Computed values

Q: What does DFT-r2SCAN give for ZrAgZn in #194?
A: The density is 8.31 g/cm³, the energy above competing phases is 41 meV/atom, the cohesive energy is 3.53 eV/atom and the states at Fermi level is 0.46 per eV per atom.

Q: What does DFT-r2SCAN give for Ba₃Nb₆Si₄O₂₆ in #189?
A: The density is 4.55 g/cm³, the energy above competing phases is -14 meV/atom and the cohesive energy is 6.62 eV/atom.

Task: estimate the DFT-r2SCAN result for Ca₄GeO₆ in #167.
Answer: density 4.02 g/cm³, energy above competing phases 88 meV/atom and cohesive energy 5.53 eV/atom

Task: estimate the DFT-r2SCAN result for LiRa₃Ti₅Ta₃O₂₁ in #36.
Answer: density 7.06 g/cm³, energy above competing phases -3 meV/atom and cohesive energy 6.70 eV/atom

As measured, Bi4S3 (R-3m) has a density of 7.97 g/cm³ (ikunolite).
Q: What does r²SCAN+rVV10 give for ikunolite (Bi4S3) in R-3m?
A: The density is 7.76 g/cm³, the energy above competing phases is 42 meV/atom, the cohesive energy is 3.06 eV/atom and the states at Fermi level is 0.12 per eV per atom.

Task: estimate the r²SCAN+rVV10 result for NiHfCl6 in P-31c.
Answer: density 3.92 g/cm³, energy above competing phases -2 meV/atom and cohesive energy 4.21 eV/atom

Task: estimate the DFT-r2SCAN result for Fe7Pt6 in R-3m.
Answer: density 14.74 g/cm³, energy above competing phases 129 meV/atom, cohesive energy 5.33 eV/atom and states at Fermi level 0.52 per eV per atom

Q: What does DFT-r2SCAN give for calcite-type GaBO₃ in #167?
A: The density is 4.98 g/cm³, the energy above competing phases is -28 meV/atom and the cohesive energy is 5.85 eV/atom.

Task: estimate the DFT-r2SCAN result for NbCuAl in #38.
Answer: density 7.00 g/cm³, energy above competing phases 50 meV/atom and cohesive energy 4.95 eV/atom

Task: estimate the DFT-r2SCAN result for MgGa₂SiN₄ in #121.
Answer: density 4.69 g/cm³, energy above competing phases 29 meV/atom and cohesive energy 4.87 eV/atom

Task: estimate the r²SCAN+rVV10 result for Ba₃Rh₂In₂ in #57.
Answer: density 6.78 g/cm³, energy above competing phases 17 meV/atom, cohesive energy 3.82 eV/atom and states at Fermi level 0.60 per eV per atom

Q: What does r²SCAN+U give for Sr(VO)₂(PO₄)₂ in #43?
A: The density is 3.96 g/cm³ and the energy above competing phases is -3 meV/atom.

Q: What does DFT-PBEsol give for Re2N in P63/mmc?
A: The density is 18.95 g/cm³, the energy above competing phases is 29 meV/atom and the states at Fermi level is 0.37 per eV per atom.

Task: estimate the DFT-r2SCAN result for LiTbS₂ in #166.
Answer: density 4.63 g/cm³ and energy above competing phases -45 meV/atom

Task: estimate the DFT-r2SCAN result for Zr₄NiZn in #124.
Answer: density 7.06 g/cm³, energy above competing phases 22 meV/atom, cohesive energy 5.05 eV/atom and states at Fermi level 1.09 per eV per atom

Q: What does DFT-r2SCAN give for Ti₃CN₂ in #164?
A: The density is 5.24 g/cm³, the energy above competing phases is 11 meV/atom, the cohesive energy is 6.85 eV/atom and the states at Fermi level is 0.37 per eV per atom.

Q: What does DFT-r2SCAN give for Sc₁₀Ge₃Te₃ in #189?
A: The density is 5.11 g/cm³, the energy above competing phases is 56 meV/atom, the cohesive energy is 4.59 eV/atom and the states at Fermi level is 0.53 per eV per atom.

Task: estimate the DFT-r2SCAN result for CsSrHg₄ in #191.
Answer: density 8.13 g/cm³, energy above competing phases 11 meV/atom, cohesive energy 1.13 eV/atom and states at Fermi level 0.63 per eV per atom

Task: estimate the DFT-r2SCAN result for HfNb₂O₇ in #205.
Answer: density 4.07 g/cm³, energy above competing phases 86 meV/atom and cohesive energy 6.99 eV/atom

Q: What does DFT-r2SCAN give for SrMnSbF in P4/nmm?
A: The density is 5.32 g/cm³, the energy above competing phases is -44 meV/atom and the cohesive energy is 4.17 eV/atom.

In the lab, MnNiSb (F-43m) shows a density of 7530 kg/m³ (C1_b half-Heusler).
Q: What does DFT-r2SCAN give for half-Heusler MnNiSb in F-43m?
A: The density is 7.65 g/cm³, the energy above competing phases is -120 meV/atom, the cohesive energy is 3.86 eV/atom and the states at Fermi level is 0.29 per eV per atom.

Q: What does DFT-r2SCAN give for AlTi₂V₂N₃ in #194?
A: The density is 5.14 g/cm³, the energy above competing phases is 11 meV/atom, the cohesive energy is 6.01 eV/atom and the states at Fermi level is 0.25 per eV per atom.

In experiments on MgH2 (P42/mnm), the density is 1.45 g/cm³ and the cohesive energy is 658.3 kJ/mol, or 2.274 eV per atom (298.15 K, atomisation enthalpy at 298 K).
Task: estimate the DFT-r2SCAN result for γ-MgH₂ in #60.
Answer: density 1.47 g/cm³, energy above competing phases -263 meV/atom and cohesive energy 2.39 eV/atom

Task: estimate the r²SCAN+rVV10 result for Mg₂ZnS₃ in #9.
Answer: density 2.72 g/cm³, energy above competing phases 48 meV/atom and cohesive energy 3.82 eV/atom

Task: estimate the DFT-r2SCAN result for Hf₂Zn in #139.
Answer: density 12.02 g/cm³, energy above competing phases -14 meV/atom, cohesive energy 4.98 eV/atom and states at Fermi level 0.67 per eV per atom

Q: What does DFT-r2SCAN give for ScTiB₄ in #191?
A: The density is 4.07 g/cm³, the energy above competing phases is 2 meV/atom, the cohesive energy is 6.57 eV/atom and the states at Fermi level is 0.24 per eV per atom.

Task: estimate the DFT-r2SCAN result for Sr₂IrO₄ in #139.
Answer: density 7.39 g/cm³, energy above competing phases 27 meV/atom, cohesive energy 5.31 eV/atom and states at Fermi level 0.29 per eV per atom

Measurements on PtO (P42/mmc) find a density of 14.1 g/cm³ (tetragonal, 298 K).
Q: What does DFT-r2SCAN give for PtO in #131?
A: The density is 13.60 g/cm³, the energy above competing phases is 103 meV/atom and the cohesive energy is 4.63 eV/atom.

Q: What does DFT-r2SCAN give for Pd₄InGe in #62?
A: The density is 10.56 g/cm³, the energy above competing phases is 30 meV/atom, the cohesive energy is 4.29 eV/atom and the states at Fermi level is 0.35 per eV per atom.

Q: What does r²SCAN+rVV10 give for Sc₄GaTe₃ in #13?
A: The density is 5.39 g/cm³, the energy above competing phases is 27 meV/atom, the cohesive energy is 4.61 eV/atom and the states at Fermi level is 0.36 per eV per atom.

Task: estimate the DFT-r2SCAN result for Cr5Se8 in C2/m.
Answer: density 5.56 g/cm³, energy above competing phases 4 meV/atom, cohesive energy 3.69 eV/atom and states at Fermi level 0.29 per eV per atom

Q: What does DFT-r2SCAN give for Ti₆AlGe in #187?
A: The density is 4.95 g/cm³, the energy above competing phases is 34 meV/atom, the cohesive energy is 4.81 eV/atom and the states at Fermi level is 0.61 per eV per atom.